Calculated properties

[transition-state theory on r²SCAN+rVV10] non-crystalline SiO2, one HCl molecule, single-cell bottleneck in a ring containing 7 silicon and 7 oxygen atoms, center-to-nearest-atom distance 2.1 Å in the pristine glass, closest approach 2.06 Å between H and O (remark: not checked against measurements; a learned potential made the glass; may hold only below about 10^5 Pa; uncertain by an order of magnitude or more; a real film may be far more permeable): log10(P in mol/m/s/Pa) for the given cell, dilute-gas regime, 25 °C = -33.7